rev-vdW-DF2 run on pristine Mo(110) slab, band of the symmetric C-H stretch of CH3 bonded to Si (one mode per cell) at the reacting site after the step SiMe3(NMe2) → SiMe3* + NMe2*, 1.1 nm² cell (remark: such values missed their lab check in r2SCAN+rVV10; the product may have lower forms) finished: wave number (harmonic) = 2910 cm⁻¹
DFT (LDA) run on WSSe bilayer sliding from AbA BcB to AbA CaC stacking, lower layer S-W-Se and upper layer Se-W-S from the bottom, at -2% biaxial strain, sites lettered from the bottom, anions in capitals (remark: not checked against measurements) finished: 2D elastic tensor component C11 of one layer = 170.2 N/m, 2D elastic tensor component C12 of one layer = 30.9 N/m
PBEsol ΔSCF on r²SCAN+rVV10 geometries run on amorphous Al2O3 with 7.2 F per nm², surface Al atom (bonded to F and 3 O; 1.6 Å below the adsorbate-free surface's top heavy atom) beside intact adsorbed H2O2, coverage 0.90 per nm² (remark: its lab check passed, but had no case like this; one small patch, and a learned potential made the glass; the surface is metastable, as it has a lower form; its calibration, in a metal, may not carry over; a bond of the surface opens) finished: Al 2p3/2 BE (vs. E_vac of the adsorbate-free surface, one-point calibration to experiment) = 80.82 eV
rev-vdW-DF2 run on pristine Al(111) slab, band of the bend of CH bonded to two C and Ru (the 6th highest in wavenumber of 6 such; 3 modes per cell) at the reacting site after the step RuCp2 → Ru(C5H5)* + C5H5*, 1.1 nm² cell (remark: such values missed their lab check in r2SCAN+rVV10; the product may have lower forms) finished: harmonic vibrational frequency (intensity-weighted average) = 769 cm⁻¹